An F atom (bonded to Si of the surface) of reacted NF3 (split into N (on Si) and 3 × F (on Si)) on Si(100)-(2×1) with every dimer capped by one OH and one H, the OH groups aligned on one side of the row (coverage 0.85 per nm²) was studied in r²SCAN+rVV10 (remark: other products may be lower), where its distance from adsorbate F to the bonded surface Si atom equals 1.61 Å and its height relative to the topmost heavy atom of the surface before adsorption equals 0.4 Å. The F_O–V_Si center in low quartz (O2Si) (charge +1, C1 symmetry) was studied in r2SCAN meta-GGA (remark: further local modes may be missing), where its F-Si bond distance at the defect in the 72-site cell with one k-point equals 1.570 Å, its d(O–O) at the defect (72-site cell, 1 k-point) equals 1.460 Å and its total spin moment m_spin equals 0 Bohr magnetons.